DFT results

According to GGA-PBEsol, the (110) surface of LiAuCuIn (F-43m) (8.8 Å film) has a calculated energy band gap of 0.0 eV.